DFT results

crystal  symmetry  method  remark  ΔE$_f$ [eV atom⁻¹]  observed
MoZnB$_4$  Immm, #71  PET-OMat-S (machine-learned potential)  -  0.00  -
Sc$_2$RuAg$_2$  I4/mmm, #139  PET-OMat-S (machine-learned potential)  -  -0.44  -
LuAuF$_6$  R-3, #148  WC  doubtful: it relaxed to a cell whose proportions differ from the given one's by over 8%  -2.32  -
tin diselenide  Fdd2, #43  HSE06  doubtful: it includes the strain energy of another functional's geometry  -0.38  SnSe2 (P-3m1): formation enthalpy -124.7 kJ/mol (298 K)
Pd4CuGaAs  P4/mmm  SevenNet-0 (machine-learned potential)  -  -0.44  -
ordered Au$_2$Te$_{0.5}$Se$_{2.5}$  I4/m, #87  PBEsol  -  0.02  -
TiIrZnCu  F-43m  PET-OMAD-S (machine-learned potential)  -  -0.33  -
InGaAlAs$_3$  Imm2, #44  PET-OMAD-S+D3(BJ) (machine-learned potential)  -  -0.24  -
WInO$_4$  Cmmm, #65  TPSS  -  -1.77  -
Nb6IrSn  Pm-3  LDA  -  -0.29  -
CsAgPo  P4/nmm  HSE06  -  -0.63  -
NaBa2SbO  P4/mmm  MACE-MPA-0 (machine-learned potential)  -  -1.53  -